Calculated properties

Compound & Space group & Case & Functional & Remark & Result \\
\hline
MnFe2Pt3Ni6 & Pmm2 & +4.5% shear strain between [001] and [100] & SevenNet-l3i5 (machine-learned potential) & - & E$_{strained}$ − E$_{unstrained}$ 6.737 meV/atom; shearing stress (τ) 3.907 GPa \\
Fe$_{6}$Co$_{2}$PtNi$_{3}$ & Pm, No. 6 & under biaxial strain of -1.2% in the (001) plane & EAM (force field) & - & E$_{strained}$ − E$_{unstrained}$ 0.988 meV/atom; ⟨σ$_{∥}$⟩ (tension positive) -1.294 GPa \\
ordered Al$_{1.5}$Ga$_{0.5}$O$_{3}$ & R3, No. 146 & - & DFT-PBEsol & - & volume per atom 8.9 Å³/atom \\
HfNb3 & P4/mmm & - & TPSS & - & calculated band-gap energy 0.00 eV \\
ordered Mg$_{0.5}$Cd$_{0.5}$CuO$_{2}$ & P4mm, No. 99 & at a pressure of 2.5 GPa & r2SCAN+rVV10 & - & volume change -5.792 % \\
Ta2NbSi6 & C222 & -0.5% biaxial strain in the (001) plane & DFT (LDA) & doubtful: it includes the strain energy of another functional's geometry & E$_{strained}$ − E$_{unstrained}$ -4.356 meV/atom \\
MnZn$_{3}$ & P4/mmm, No. 123 & under biaxial strain of +1.5% in the (100) plane & DFT-PBE & - & net spin moment 0.00 Bohr magnetons per atom \\
Ni2CrGaO5 & P63/mmc & - & PBE+U & - & volume per atom 11.1 Å³/atom \\